InZn3LiS5 in #82 by r2SCAN+rVV10 → shear modulus 27 GPa, Young's modulus (Y) 70 GPa
NiThGe2 in #63 by r²SCAN → volume per atom 18.6 Å³/atom
NiBa4Se3 in #139 by r2SCAN+rVV10 → formation energy -1.65 eV atom⁻¹
Nb12Li9K2RbO24 in #162 by r²SCAN → formation energy -2.51 eV atom⁻¹
cubic perovskite RuBaO3 in #221 by r²SCAN → weighted surface energy of the Wulff shape 1.18 J/m^2, flatness of the equilibrium crystal shape 1, elongation of the equilibrium crystal shape 1, sphericity of the equilibrium crystal shape 0.98, formation energy of a 5-nanometer particle -1.899 eV atom⁻¹
AgAsO3 in #34 by r²SCAN → calculated density 6.80 g cm⁻³, energy relative to competing phases 41 meV/atom, crystal binding energy relative to isolated atoms 3.77 eV atom⁻¹
BeIr2SrB in #123 by r²SCAN → formation energy -0.61 eV atom⁻¹
SnCa4As4 in #114 by r2SCANh → calculated min. direct gap 1.48 eV, calculated fundamental gap including spin–orbit effects 1.42 eV, calculated density 3.83 g cm⁻³, energy relative to competing phases 55 meV/atom
MoW2N3 in #123, (001) surface by r²SCAN → surface energy per unit area 2.16 J/m^2
magnetoplumbite-type Ga12SrO19 by r²SCAN → formation energy -2.17 eV atom⁻¹
MgGeN2 in #122 by r2SCAN+rVV10 → total magnetic moment per atom 0.00 μ_B/atom
CsB4O6 in #147 by r²SCAN → calculated density 2.99 g cm⁻³, energy relative to competing phases 102 meV/atom, crystal binding energy relative to isolated atoms 6.28 eV atom⁻¹
WCuYO6 in #33 by r2SCAN+U → formation energy -2.31 eV atom⁻¹
CoCuO2 in #12 by r2SCAN+U → bulk modulus K 163 GPa
Pd5YK2As2 in #139 by r²SCAN → calculated density 6.61 g cm⁻³, energy relative to competing phases -1 meV/atom, crystal binding energy relative to isolated atoms 3.90 eV atom⁻¹, N(EF) 0.53 per eV per atom
NiCa15O16 in #71 by r2SCAN0 (remark: the magnetic order is undecided) → largest atomic magnetic moment 1.79 Bohr magnetons, spontaneous magnetization 0.00 T